{"compound": "BaSrCr₂O₈", "space_group": "R3̄", "method": "HSE06", "high-frequency dielectric constant": 3.18, "optical index n": 1.78, "birefringence δ": 0.068, "sub-bandgap reflectance": 0.079, "electronic part of the polarisability (αel) [Å³ per formula unit]": 18.4}
{"compound": "NiGeF₄", "space_group": "Pmn2₁", "method": "r²SCAN+U and HSE06", "remark": "has imaginary modes", "high-frequency dielectric constant": 2.47, "optical index n": 1.57, "birefringence δ": 0.019, "sub-bandgap reflectance": 0.050, "electronic part of the polarisability (αel) [Å³ per formula unit]": 7.16, "highest infrared-active longitudinal optical mode frequency [1/cm]": 597}
{"compound": "dicalcium ruthenate", "space_group": "Pbca", "method": "PBEsol+U", "high-frequency dielectric constant": 6.08, "ionic dielectric constant": 8.86, "optical index n": 2.47, "birefringence δ": 0.246, "sub-bandgap reflectance": 0.179, "electronic part of the polarisability (αel) [Å³ per formula unit]": 13.2}
{"compound": "CsLaCdTe₃", "space_group": "Cmcm", "method": "r²SCAN and r²SCAN+rVV10", "high-frequency dielectric constant": 5.85, "ionic dielectric constant": 4.97, "optical index n": 2.42, "birefringence δ": 0.356, "sub-bandgap reflectance": 0.172, "electronic part of the polarisability (αel) [Å³ per formula unit]": 34.8}
{"compound": "Fe₂HfF₈", "space_group": "I4̄2m", "method": "HSE06", "high-frequency dielectric constant": 2.48, "optical index n": 1.57, "birefringence δ": 0.008, "sub-bandgap reflectance": 0.050, "electronic part of the polarisability (αel) [Å³ per formula unit]": 10.2}
{"compound": "Ba₂V₂OSe₂F₂", "space_group": "I4/mmm", "method": "r²SCAN and HSE06", "high-frequency dielectric constant": 4.71, "optical index n": 2.17, "birefringence δ": 0.260, "sub-bandgap reflectance": 0.136, "electronic part of the polarisability (αel) [Å³ per formula unit]": 22.7, "highest infrared-active longitudinal optical mode frequency [1/cm]": 479}
{"compound": "K₃SbO₃", "space_group": "P2₁3", "method": "r2SCAN", "high-frequency dielectric constant": 2.89, "ionic dielectric constant": 4.14, "optical index n": 1.70, "birefringence δ": 0.000, "sub-bandgap reflectance": 0.067, "electronic part of the polarisability (αel) [Å³ per formula unit]": 13.5}
{"compound": "SiB3", "space_group": "Imma", "method": "r2SCAN", "high-frequency dielectric constant": 10.4, "ionic dielectric constant": 1.60, "optical index n": 3.22, "birefringence δ": 0.532, "sub-bandgap reflectance": 0.277, "electronic part of the polarisability (αel) [Å³ per formula unit]": 7.36}
{"compound": "BaMg2Ti2O7", "space_group": "Imm2", "method": "r2SCAN", "remark": "has imaginary modes", "high-frequency dielectric constant": 4.62, "optical index n": 2.15, "birefringence δ": 0.148, "sub-bandgap reflectance": 0.133, "electronic part of the polarisability (αel) [Å³ per formula unit]": 18.0, "highest infrared-active longitudinal optical mode frequency [1/cm]": 783}
{"compound": "Ca₃Mn₂O₈", "space_group": "R3̄m", "method": "HSE06", "high-frequency dielectric constant": 3.89, "optical index n": 1.97, "birefringence δ": 0.016, "sub-bandgap reflectance": 0.107, "electronic part of the polarisability (αel) [Å³ per formula unit]": 18.8}
{"compound": "Ba₂CuF₆", "space_group": "Cmce", "method": "HSE06", "high-frequency dielectric constant": 2.46, "optical index n": 1.57, "birefringence δ": 0.016, "sub-bandgap reflectance": 0.049, "electronic part of the polarisability (αel) [Å³ per formula unit]": 10.7}
{"compound": "NiP₂TeO₈", "space_group": "P1̄", "method": "r²SCAN+U and HSE06", "high-frequency dielectric constant": 3.08, "ionic dielectric constant": 5.08, "optical index n": 1.76, "birefringence δ": 0.128, "sub-bandgap reflectance": 0.075, "electronic part of the polarisability (αel) [Å³ per formula unit]": 15.7}
{"compound": "BaVO₂(AsO₄)", "space_group": "P2₁/c", "method": "r2SCAN", "high-frequency dielectric constant": 3.57, "ionic dielectric constant": 9.40, "optical index n": 1.89, "birefringence δ": 0.142, "sub-bandgap reflectance": 0.095, "electronic part of the polarisability (αel) [Å³ per formula unit]": 14.4}
{"compound": "Y3AsO6", "space_group": "Cmc21", "method": "r2SCAN", "remark": "has imaginary modes", "high-frequency dielectric constant": 3.99, "optical index n": 2.00, "birefringence δ": 0.027, "sub-bandgap reflectance": 0.111, "electronic part of the polarisability (αel) [Å³ per formula unit]": 16.9, "highest infrared-active longitudinal optical mode frequency [1/cm]": 728}
{"compound": "AlCr2VO6", "space_group": "R3", "method": "HSE06", "high-frequency dielectric constant": 4.76, "optical index n": 2.18, "birefringence δ": 0.014, "sub-bandgap reflectance": 0.138, "electronic part of the polarisability (αel) [Å³ per formula unit]": 12.6}
{"compound": "Ba₄InTaO₈", "space_group": "Cmmm", "method": "r2SCAN", "high-frequency dielectric constant": 4.09, "ionic dielectric constant": 20.0, "optical index n": 2.02, "birefringence δ": 0.028, "sub-bandgap reflectance": 0.114, "electronic part of the polarisability (αel) [Å³ per formula unit]": 28.1}